{"compound": "SnSiO4", "space_group": "Pmmm", "method": "HSE06", "remark": "without LO-TO splitting", "highest zone-center phonon [cm⁻¹]": 943}
{"compound": "CsBiSTe", "space_group": "R3m", "method": "PET-OMat-S+D3(BJ) (machine-learned potential)", "lowest optical phonon at the zone centre (negative if imaginary) [cm⁻¹]": 43.86, "mean lattice thermal conductivity at 300 K [W/(m K)]": 1.427, "lattice thermal conductivity across the c axis at 300 K [W/(m K)]": 1.514, "lattice thermal conductivity along the c axis at 300 K [W/(m K)]": 1.254, "mean lattice thermal conductivity at 300 K with a single isotope of each element [W/(m K)]": 1.430}
{"compound": "La3Y2Si2O12", "space_group": "C2/m", "method": "BEEF-vdW", "density of states within about 0.4 eV of the Fermi level [states/eV per atom]": 0.566}
{"compound": "Pb3HgSTe3", "space_group": "R3m", "method": "LDA", "lowest optical phonon at the zone centre (negative if imaginary) [cm⁻¹]": 40.01}
{"compound": "Sn2OFBr", "space_group": "Cmme", "method": "HSE06", "theoretical band gap [eV]": 2.41}
{"compound": "CdNbPd2", "space_group": "P4/mmm", "method": "SevenNet-0 (machine-learned potential)", "remark": "without LO-TO splitting", "highest zone-center phonon [cm⁻¹]": 151}
{"compound": "Ta7Cr", "space_group": "Cmmm", "method": "r²SCAN", "lowest optical phonon at the zone centre (negative if imaginary) [cm⁻¹]": 86.26}
{"compound": "Li2ZnBr4", "space_group": "I-4", "method": "LAK", "remark": "doubtful: it includes the strain energy of another functional's geometry", "formation energy [eV per atom]": -1.61}
{"compound": "CaRuRhP2", "space_group": "I-4m2", "method": "r²SCAN", "density [g/cm³]": 6.429, "mean distance to the nearest neighbour [Å]": 2.498, "lattice constant a [Å]": 4.002, "lattice constant c [Å]": 9.867, "mean distance from the Ca site to its 16 nearest neighbours [Å]": 3.132}
{"compound": "HfZn3", "space_group": "Pm-3m", "system": "on the lattice of NbZn3", "method": "LDA", "density of states within about 0.2 eV of the Fermi level [states/eV per atom]": 0.552, "mean Fermi velocity [10⁵ m/s]": 5.008, "shear modulus (Hill average) [GPa]": 66.56, "Young's modulus (Hill average) [GPa]": 176.6, "elastic constant C11 [GPa]": 213.1, "elastic constant C12 [GPa]": 147.8}
{"compound": "Na2KAt3", "space_group": "P-3m1", "method": "DD-r2SCANH", "theoretical smallest direct gap [eV]": 4.823}
{"compound": "AgAuBr2Cl2", "space_group": "P-1", "method": "rVV10", "formation energy [eV per atom]": -0.52}
{"compound": "CaZr2TeO8", "space_group": "Cmmm", "system": "-1.5% biaxial strain in the (001) plane", "method": "PBEsol", "volume [Å³ per atom]": 12.5}
{"compound": "Al4P3Sb", "space_group": "Amm2", "system": "-1% uniaxial strain along [100]", "method": "B1WC", "remark": "doubtful", "theoretical smallest direct gap [eV]": 1.141}
{"compound": "ordered Cd0.5Zn0.5Se0.25Te0.75", "space_group": "Cm", "system": "on the lattice of Mg2Zn2SeTe3", "method": "r²SCAN", "remark": "without LO-TO splitting", "highest zone-center phonon [cm⁻¹]": 190}
{"compound": "Cu2VTe2S2", "space_group": "Cmm2", "method": "r²SCAN", "remark": "doubtful: it includes the strain energy of another functional's geometry", "formation energy [eV per atom]": -0.44}